DFT results

Compound, Method, Remark, Result
YPb2 on 3C-SiC(001), r²SCAN with HSE06 band edges, this method failed its lab check, n-type barrier height 0.45 eV; p-type barrier height 1.77 eV
P-6m2 WN (10-12) deposited on I-42m Cu2CdSnS4 (001), r²SCAN+rVV10 with HSE06 band edges, this method failed a lab check: a barrier's change between two metals on one substrate, n-type barrier height 0.40 eV; p-type barrier height 0.67 eV
Im-3m Ta(111) on P-1 In4Sn3O12(001), r²SCAN+rVV10 with HSE06 band edges, this method failed a lab check: a barrier's change between two metals on one substrate, n-type barrier height -0.39 eV; p-type barrier height 3.17 eV
ML PtSe2/TaS2, r²SCAN+rVV10 with HSE06 band edges, "this method failed a lab check: a barrier's change between two contacts, against spectra", n-type barrier height 1.589 eV; p-type barrier height 0.152 eV
TiGa3 contact to diamond (110), r²SCAN with HSE06 band edges, this method failed its lab check, n-type barrier height 4.32 eV; p-type barrier height 0.98 eV
Hf5Sn3 on 6H-SiC(000-1), r²SCAN with HSE06 band edges, this method failed its lab check, n-type barrier height 0.92 eV; p-type barrier height 1.99 eV
LaSn3 contact to GaN (0001), r²SCAN with HSE06 band edges, this method failed its lab check, n-type barrier height 1.35 eV; p-type barrier height 1.80 eV
P4/mmm CoPt (001) deposited on P6_3mc ZnO (11-20), r²SCAN+rVV10 with HSE06 band edges, this method failed a lab check: a barrier's change between two metals on one substrate, n-type barrier height 0.20 eV; p-type barrier height 2.32 eV
RuAl (110) deposited on ScN (001), r²SCAN+rVV10 with HSE06 band edges, -, n-type barrier height -0.10 eV
P63/mmc PtSn(10-10) on Fm-3m CaO(100), r²SCAN+rVV10 with HSE06 band edges, this method failed a lab check: a barrier's change between two metals on one substrate, n-type barrier height 2.23 eV; p-type barrier height 3.08 eV
MoRh3 contact to H-terminated diamond (001), r²SCAN with HSE06 band edges, this method failed its lab check, n-type barrier height 4.54 eV; p-type barrier height 0.75 eV
Pd3B contact to BP (001), r²SCAN with HSE06 band edges, this method failed its lab check, n-type barrier height 1.38 eV; p-type barrier height 0.57 eV